Computed values

| Compound | Case | Theory | Remark | Result |
|---|---|---|---|---|
| Ga-Zn-O in the amorphous phase (Ga:Zn at. ratio 2:1) | O atom (bonded to 1 Ga and 2 Zn; 3.29 Å from the defect) at interstitial H (charge -1; as a hydroxyl; nearest metals Ga at 2.4 Å, Zn at 2.6 Å, Zn at 2.7 Å, Zn at 3.1 Å and Ga at 3.2 Å) | r²SCAN | such values missed their lab check; a learned potential made the glass; metals trap two of the electrons | ¹⁷O NMR quadrupolar coupling parameter C_Q 5.02 MHz; asymmetry parameter η of the electric field gradient tensor 0.54 |
| rutile (TiO2) | Cr(Ti), net magnetization 2 μB (q = 0), 3 μB (q = -1) | HSE | depends on the cell's size; such energies were too low in their lab check | vertical PL energy, conduction band electron captured by the defect at q = 0 1.26 eV; optical ionization energy (vertical) for electron detrapping from charge -1 3.32 eV |
| a-In–Ga–Zn–O with cation ratio In:Ga:Zn = 2:3:1 | O atom (bonded to 1 In, 1 Ga and 1 Zn; 3.11 Å from the defect) at an O vacancy holding two H (charge 0; as two H on metals; the missing O was bonded to 1 In, 2 Ga and 1 Zn; nearest metals Ga at 2.0 Å, Ga at 2.2 Å, In at 2.3 Å, Zn at 2.8 Å and Ga at 3.4 Å) | LAK on r2SCAN geometries | such values missed their lab check; a learned potential made the glass | ¹⁷O NMR quadrupolar coupling parameter C_Q 4.17 MHz |
| (-111)-oriented monoclinic HfO2 after surface hydroxylation (2.3 × 10¹⁴ terminal and 2.3 × 10¹⁴ bridging OH groups/cm²) | Zr atom (in C7H12NOZr; bonded to O, N and 5 C, and to 2 O of the surface) of the adsorbed product of the step O-Zr(C5H5)(NMe2)2* + H2O → O-Zr(C5H5)(NMe2)(OH)* + HNMe2 (earlier: ZrCp(NMe2)3 binds at O-H and loses NMe2 as HNMe2), 0.76 nm⁻² coverage | r2SCAN+rVV10 | the product may have lower forms | interatomic distance between bonded Zr and O atoms 2.13 Å; interatomic distance between bonded Zr and N atoms 2.21 Å; min. Zr-C bond distance 2.56 Å; longest Zr-C bond distance 2.59 Å; minimum Zr–O bond distance to the substrate 1.94 Å; max. Zr-O bond length (adsorbate-substrate) 2.20 Å |
| amorphous Ga-Zn oxide (Ga:Zn = 5:1) | O atom (neighbours Ga at 1.83 Å (which has 5 O), Ga at 1.84 Å (4 O), Zn at 2.01 Å (5 O)), defect-free, quenched sample 8, 1 eV broadening, energy scale calibrated to ZnO's measured peak | r2SCAN with half a core hole | such values missed their lab check; a learned potential made the glass | leading-edge position of the O K-edge XAS at σ_abs = 0.25 Mb 532.73 eV; normalized first moment of the O K-edge XAS spectrum over 528–548 eV 539.40 eV; energy of the 1st of 3 peaks in the oxygen K-edge X-ray absorption spectrum 534.5 eV; E_peak (O K-edge XAS, 2nd of 3 peaks) 538.4 eV; O K-edge absorption peak energy (3rd of 3 peaks) 546.2 eV |
| bare monoclinic ZrO2(-111) | Si atom (bonded to H and 3 Cl, and to O of the surface) of intact adsorbed SiHCl3, coverage 0.75 per nm² | HSE06 ΔSCF on r2SCAN+rVV10 geometries | not checked against measurements; at best metastable, as a reacted form is lower | Si 2p3/2 core-level shift relative to Si bonded to H and 3 Cl in gas-phase SiHCl3 -1.43 eV |
| halite-structure MgO with 2 Nb plus 6 Li on the Mg sublattice, 16 formula units per cell | lowest arrangement found, stress-free, space group Fmmm, pseudocubic axes a ≤ b ≤ c | PBEsol on r2SCAN+rVV10 geometries | not checked against measurements | mean Z*_aa(Nb) 5.23 e; mean Nb BEC along b 4.91 e; average Born effective charge of Nb along the c axis 4.91 e; mean Z*_aa(O) -2.08 e; mean O BEC along b -2.06 e; average Born effective charge of O along the c axis -2.06 e |
| freestanding (101)-oriented tetragonal HfO2 (P42/nmc) thin film with a thickness of 6 cation layers | bare slab with 2 In replacing surface-layer Hf and 1 oxygen vacancy per 45 Å² in-plane cell, indices in the 3.6 × 3.6 × 5.2 Å basis | r2SCAN+rVV10 | not checked against measurements; includes the doped film's leaving its phase | mean change on doping in the bond vectors of cation layer 1, counted from the face near the dopants 0.51 Å; mean change on doping in the bond vectors of cation layer 2, counted from the face near the dopants 0.51 Å; mean change on doping in the bond vectors of cation layer 3, counted from the face near the dopants 0.50 Å; mean change on doping in the bond vectors of cation layer 4, counted from the face near the dopants 0.49 Å; mean change on doping in the bond vectors of cation layer 5, counted from the face near the dopants 0.50 Å; mean change on doping in the bond vectors of cation layer 6, counted from the face near the dopants 0.48 Å |
| pristine Mo(110) | band of the skeletal bend at Si bonded to three F and Mo (mixed with the Mo-F stretch of F bonded to Mo and Si; the higher in wavenumber of 2 such; one mode per cell) at the reacting site before the step F* + SiF3* → SiF4 (earlier: SiF4 dissociates at its bond to F), cell area 1.1 nm² | GGA-PBEsol | not checked against measurements | surface-normal component of the infrared intensity per cell 30 km/mol |
| the reaction Al(dmap)Cl* → AlCl* + dmap* on Al-terminated Ni2Al3(10-11) | dmap: 1-dimethylamino-2-propoxide | rev-vdW-DF2 | this method puts whole depositions too far uphill | Δ_rE for separately adsorbed species -0.03 eV |
| 4H-SiC | F(C)-Be(Si), global-minimum configuration found for each charge state | DD-r2SCAN | not checked against measurements | Ω_rel for q = +1 with E_F at the valence-band maximum 1.4 Å³; relaxation volume for q = +1, E_F at the CBM 1.9 Å³; formation energy shift per percent of tensile biaxial (001) strain, q = +1, at E_F = E_V -57 meV/%; strain derivative of the defect formation energy for uniaxial stress along [100] (tensile strain positive), charge state +1, E_F at the VBM, minimum over defect orientations -38 meV/%; maximum strain derivative of the defect formation energy over orientations, uniaxial tension along [100], charge state +1, Fermi level at the VBM 8 meV/% |
| O vacancy near the interface of SiO2 on relaxed Si0.25Ge0.75(001) | 0.1 Å into the Si0.25Ge0.75 from interface 1, total charge 0, reaction: Si-Si + HF → Si-F + H-Si | RPBE | one path at one site in one model; an end point may not be fully relaxed; the path dips below its end; not checked against measurements | activation energy of the reverse reaction 1.38 eV |